Computed values

K4Ag2SbBi (space group Amm2), neutral Bi vacancy, 32-atom cell, from the pure elements
functional: AM05
remark: doubtful: it includes the strain energy of another functional's geometry
formation energy: 2.44 eV

orthorhombic Y2ScNiCu2Al3 (space group Amm2), neutral missing copper atom (v_Cu), 36-atom cell, μ_i = μ_i(pure element)
functional: SevenNet-0 (machine-learned potential)
formation energy: 0.85 eV

orthorhombic Au3Ag2In (space group Pmmn), neutral indium antisite on the silver site (In_Ag), 24-atom cell, μ_i = μ_i(pure element)
functional: PBEsol
formation energy: 0.17 eV

HfTiSnS6 (space group P3m1), neutral Sn-on-Ti antisite, 36-atom cell, from the pure elements
functional: OFR2
remark: doubtful: it includes the strain energy of another functional's geometry
formation energy: 3.14 eV

YPt3P (space group Pm), neutral Pt vacancy (9-fold site), 30-atom cell, from the pure elements
functional: HSE06
remark: doubtful: it includes the strain energy of another functional's geometry
formation energy: 2.07 eV

triclinic SrLa2P2N6 (space group P-1), neutral missing nitrogen atom (v_N) (site 3 of 3), 33-atom cell, μ_i = μ_i(pure element)
functional: vdW-DF-C09
remark: doubtful: it includes the strain energy of another functional's geometry
formation energy: 2.71 eV

rhombohedral CaTiO3 (space group R-3), neutral missing oxygen atom (v_O), 40-atom cell, μ_i = μ_i(pure element)
functional: HSE06
formation energy: 5.95 eV

trigonal RbLiHgF6 (space group P312), neutral native mercury interstitial (Hg_i), 27-atom cell, μ_i = μ_i(pure element)
functional: r2SCAN+SOC
formation energy: -4.75 eV